First-principles data

compound	case	method	result
vapor-phase ligand metathesis of IrCl₃ with Si₂H₆ giving IrHCl₂ and SiH₃SiH₂Cl	-	ωB97X-D3(BJ)	new Ir–H bond length in the first product 1.54 Å; Ir-H Mayer BO (bond formed, product 1) 0.98; Ir Hirshfeld charge (first product) 0.21 e; length of the newly formed Si–Cl bond in the second product 2.06 Å; Mayer bond order (MBO) of the newly formed Si–Cl bond in the second product 1.11; Hirshfeld net atomic charge on the silicon atom at the site of reaction in the second product 0.25 e
gaseous IrH	name: iridium monohydride	ωB97X-D3(BJ)	Ir-H internuclear distance 1.555 Å
gas-phase ligand exchange Ir(acac)(cod) + Si2H6 → IrH(cod) + CH3C(O)CHC(CH3)OSiH2SiH3	acac: acetylacetonate, cod: 1,5-cyclooctadiene	ωB97X-D3(BJ)	new Ir–H bond length in the first product 1.64 Å; Ir-H Mayer BO (bond formed, product 1) 0.91; Ir Hirshfeld charge (first product) 0.16 e; length of the newly formed Si–O bond in the second product 1.70 Å; Mayer bond order (MBO) of the newly formed Si–O bond in the second product 1.09; Hirshfeld net atomic charge on the silicon atom at the site of reaction in the second product 0.28 e
ligand-exchange reaction Ir(acac)(CO)₂ + SiH₂Cl₂ → IrH(CO)₂ + SiHCl₂OC(CH₃)(CHC(CH₃)(O)) in the gas phase	acac: acetylacetonate	ωB97X-D3(BJ)	new Ir–H bond length in the first product 1.54 Å; Ir-H Mayer BO (bond formed, product 1) 0.97; Ir Hirshfeld charge (first product) -0.01 e; length of the newly formed Si–O bond in the second product 1.72 Å; Mayer bond order (MBO) of the newly formed Si–O bond in the second product 1.53; Hirshfeld partial charge q(Si) in the second product 0.37 e
the gas-phase ligand exchange Ir(EtCp)(chd) + AlH3 → IrH(chd) + AlH2(EtCp)	chd: 1,3-cyclohexadiene	ωB97X-D3(BJ)	new Ir–H bond length in the first product 1.66 Å; Ir-H Mayer BO (bond formed, product 1) 0.94; Ir Hirshfeld charge (first product) 0.11 e; length of the newly formed Al–C bond in the second product 2.22 Å; Mayer bond order (MBO) of the newly formed Al–C bond in the second product 1.87; Hirshfeld partial charge q(Al) in the second product 0.39 e
gas-phase silylation reaction IrH(CO)₄ + SiH₄ → Ir(SiH₃)(CO)₄ + H₂	-	ωB97X-D3(BJ)	distance between the Ir and H atoms of the reacting bond in the first reactant 1.62 Å; Mayer bond order in reactant 1 of the Ir–H bond involved in the reaction 0.76; net charge on the Ir atom in reactant 1 by Hirshfeld partitioning -0.02 e; d(H–Si) of the reacting bond in the second reactant 1.48 Å; Mayer's bond order for the reacting hydrogen-silicon bond in the second-listed reactant 0.96
the gas-phase ligand exchange Ir(CH2CHCH2)(CO)3 + BH3 → IrH(CO)3 + BH2CH2CHCH2	-	ωB97X-D3(BJ)	new Ir–H bond length in the first product 1.65 Å; Ir-H Mayer BO (bond formed, product 1) 0.78; Ir Hirshfeld charge (first product) -0.10 e; length of the newly formed B–C bond in the second product 1.57 Å; Mayer bond order (MBO) of the newly formed B–C bond in the second product 1.07; Hirshfeld partial charge q(B) in the second product 0.10 e
gaseous IrHF2⁻	doublet, anion of: difluorohydridoiridium	ωB97X-D3(BJ)	Ir-H internuclear distance 1.535 Å; distance from the iridium centre to a ligand fluorine atom 1.960 Å; F–Ir–F angle 172 °; angle F-Ir-H 94 °
saddle point for the gas-phase IrH(CO)₄ + H → Ir(CO)₄ + H₂ abstraction reaction	doublet PES	ωB97X-D3(BJ)	distance between the Ir and H atoms of the bond being broken 1.64 Å; Mayer bond index of the breaking Ir···H bond 0.69; r_H–H (bond being formed) 1.57 Å; MBO of the forming H–H bond 0.04
gas-phase ligand-exchange TS for IrH(CO)₄ + Al(CH₃)₃ → Ir(CH₃)(CO)₄ + AlH(CH₃)₂	on the singlet potential energy surface	ωB97X-D3(BJ)	distance between the Ir and H atoms of the bond being broken 2.58 Å; Mayer bond index of the breaking Ir···H bond 0.03; distance between the Al and C atoms of the bond being broken 2.10 Å; Mayer bond index of the breaking Al···C bond 0.79; interatomic distance R(Ir-C) of the incipient bond 2.78 Å; forming-bond Ir-C Mayer BO 0.16
gaseous IrH(PF3)2	name: hydridobis(trifluorophosphine)iridium	ωB97X-D3(BJ)	Ir-H internuclear distance 1.538 Å; distance from the iridium centre to a ligand phosphorus atom 2.175 Å; angle H-Ir-P 85 °; P–Ir–P angle 141 °
IrH(CO)₄···OH pre-reaction complex for gas-phase abstraction leading to Ir(CO)₄ + H₂O	doublet spin state	ωB97X-D3(BJ)	Ir–H separation for the bond that undergoes scission in the reaction 1.61 Å; iridium-hydrogen bond order from Mayer analysis for the bond that the reaction breaks 0.78; O-H bond distance (bond that forms during the reaction) 3.08 Å; oxygen-hydrogen bond order from Mayer analysis for the bond that the reaction forms 0.00